{"compound": "the reaction SiH(CH3)3* → Si(CH3)3* + H* on Mo(110) precovered with 10.7 F per nm²", "system": "1.12 nm² cell", "method": "harmonic transition-state theory on RPBE//rev-vdW-DF2", "remark": "the layer rearranges into a higher form than its reference, and a lower one may exist; the layer has a lower arrangement that the search missed; may be too fast, as any rise to the separated fragments isn't counted", "log₁₀ of the forward rate constant kf (s⁻¹) at 200 °C": 7.8, "log₁₀ of the forward rate constant kf (s⁻¹) at 300 °C": 8.5, "log₁₀ of the forward rate constant kf (s⁻¹) at 400 °C": 9.1}
{"compound": "reaction AlH(CH3)2* → AlH(CH3)* + CH3* on Al/Ni-terminated NiAl(110) precovered with 3.0 Me-amd per nm²", "system": "1.64 nm² cell, Me-amd: N,N'-dimethylacetamidinate", "method": "harmonic transition-state theory on rev-vdW-DF2", "remark": "this method missed its lab check on clean surfaces' barriers; the barrier may be too high, as the path starts above the reactants' lowest state; the layer rearranges into a higher form than its reference, and a lower one may exist", "log₁₀ of the forward rate constant kf (s⁻¹) at 200 °C": 5.6, "log₁₀ of the forward rate constant kf (s⁻¹) at 300 °C": 6.7, "log₁₀ of the forward rate constant kf (s⁻¹) at 400 °C": 7.5, "base-10 logarithm of the per-site reverse rate constant in s⁻¹ at 300 °C and unit coverages": 4.4, "log10 γ (reaction probability per gas-phase collision with the surface, no blocking by the layer, 300 °C)": -4.3}
{"compound": "the reaction BH2N(C(CH3)(NCH3))(CH3)* → Me-amd* + BH2* on Ru(10-15)", "system": "Me-amd: N,N'-dimethylacetamidinate", "method": "harmonic transition-state theory on rev-vdW-DF2", "remark": "this method missed its lab check on barriers; a lower, chelated state may have been missed", "log₁₀ of the forward rate constant kf (s⁻¹) at 200 °C": 5.2, "log₁₀ of the forward rate constant kf (s⁻¹) at 300 °C": 6.8, "log₁₀ of the forward rate constant kf (s⁻¹) at 400 °C": 7.8}
{"compound": "cleavage of AlCl3I* into AlCl3* and I* on the Al/Cu-terminated (101) surface of θ-phase CuAl2", "method": "harmonic transition-state theory on r²SCAN+rVV10//rev-vdW-DF2", "remark": "the same calculation in rev-vdW-DF2 missed its lab check on barriers", "log₁₀ of the forward rate constant kf (s⁻¹) at 200 °C": 12.4, "log₁₀ of the forward rate constant kf (s⁻¹) at 300 °C": 12.4, "log₁₀ of the forward rate constant kf (s⁻¹) at 400 °C": 12.3, "base-10 logarithm of the per-site reverse rate constant in s⁻¹ at 300 °C and unit coverages": 4.2}